wurtzite AlN with Zn on 4.17% of the cation sites and Sn on 4.17% of the cation sites, stress-free, one quasi-random Al44Zn2Sn2N48 cell
functional: PBEsol
remark: the same calculation in r2SCAN+rVV10 missed its lab check
in-plane optical dielectric constant (perpendicular to c): 4.74
ε∞ (E ∥ c): 4.98

wurtzite ZnO doped with Sn (4.17% of cation sites), charge-compensated by cation vacancies (4.17% of cation sites), stress-free, one quasi-random Zn44Sn2O48 cell
functional: HSE06
remark: the same calculation in r2SCAN+rVV10 missed its lab check
in-plane optical dielectric constant (perpendicular to c): 3.70
ε∞ (E ∥ c): 3.76

calcium- and zirconium-codoped wurtzite Al0.75Sc0.25N, with 8.33% and 8.33% of cation sites occupied, respectively, stress-free, one quasi-random Al28Sc12Zr4Ca4N48 cell
functional: r²SCAN+rVV10
remark: this method missed its lab check
in-plane optical dielectric constant (perpendicular to c): 5.22
ε∞ (E ∥ c): 5.46

B-doped wurtzite GaN with B on 4.17% of cation sites, (0001) film at +1% biaxial strain, one quasi-random Ga46B2N48 cell
functional: r²SCAN
remark: the same calculation in r2SCAN+rVV10 missed its lab check
in-plane optical dielectric constant (perpendicular to c): 5.46
ε∞ (E ∥ c): 5.54

gallium- and yttrium-codoped wurtzite AlN, with 4.17% and 4.17% of cation sites occupied, respectively, stress-free, one quasi-random Al44Ga2Y2N48 cell
functional: LDA
remark: the same calculation in r2SCAN+rVV10 missed its lab check
in-plane optical dielectric constant (perpendicular to c): 4.66
ε∞ (E ∥ c): 4.85

calcium- and hafnium-codoped wurtzite AlN, with 16.7% and 16.7% of cation sites occupied, respectively, (0001) film at -2% biaxial strain, one quasi-random Al32Ca8Hf8N48 cell
functional: r²SCAN
remark: the same calculation in r2SCAN+rVV10 missed its lab check
in-plane optical dielectric constant (perpendicular to c): 4.92
ε∞ (E ∥ c): 5.09

wurtzite GaN with In on 33.3% of the cation sites, stress-free, one quasi-random Ga32In16N48 cell
functional: HSE06
remark: the same calculation in r2SCAN+rVV10 missed its lab check
in-plane optical dielectric constant (perpendicular to c): 5.59
ε∞ (E ∥ c): 5.76

Y-doped wurtzite AlN with Y on 33.3% of cation sites, (0001) film at +1% biaxial strain, one quasi-random Al32Y16N48 cell
functional: PBEsol
remark: the same calculation in r2SCAN+rVV10 missed its lab check
in-plane optical dielectric constant (perpendicular to c): 5.68
ε∞ (E ∥ c): 5.80